## CaCuSn in P4/nmm, No. 129
LDA results
density of states within about 0.4 eV of the Fermi energy: 0.486 states/eV per atom

## YFeF6, Co substituting for Fe in a sheet, 25% Co
r²SCAN results
ionisation energy: 8.40 eV

## (11-20)-oriented HfNb2WN4 surface in P-6m2, No. 187, slab thickness = 5.9 Å
HSE results
work function: 3.94 eV

## Al3GaSb3As in R3m, neutral Ga vacancy, 32-atom cell, from the pure elements
r²SCAN results
formation energy: 2.93 eV

## (100)-oriented LaPd2GaGe surface in P4/nmm, No. 129, slab thickness = 6.5 Å
r²SCAN results
γ_surf: 1.22 J m-2

## kagome-staircase nickel orthovanadate, point defect Al_V, 1 in every 4 substituted
r²SCAN+rVV10 results
ΔE_sub: 2.05 eV

## ordered Cd0.25Zn0.75S0.75Se0.25 in Amm2, No. 38
r²SCANh results
calculated maximum bandgap in the neighbourhood of the Fermi energy: 2.212 eV
calculated highest occupied to lowest unoccupied eigenvalue gap: 2.212 eV

## BaHg2 in Imma, No. 74, point defect Au_Hg, 1 in every 16 substituted
LDA results
remark: doubtful: it includes the strain energy of another functional's geometry
ΔE_sub: -0.48 eV

## barium nitride hydride (Ba2NH) in P-3m1, No. 164, (11-20) facet, slab thickness = 9.6 Å
GGA-PBEsol results
conduction band minimum below the vacuum level: 1.19 eV

## MgMnIn4Se7S in Cm
GGA-PBEsol results
remark: doubtful
density of states within about 0.4 eV of the Fermi energy: 0.158 states/eV per atom
mixing energy relative to MgMnIn4S8 and MgMnIn4Se8 in the R3m structure: 8.137 meV per atom

## Y4BiTe3 in I4/mmm, No. 139
HSE12s results
calculated bandgap: 0.00 eV

## Y3Pd2Si3 in P2_1/m, No. 11, point defect V_Pd×, 32-atom supercell
SOGGA11 results
density of states within about 0.4 eV of the Fermi energy: 0.418 states/eV per atom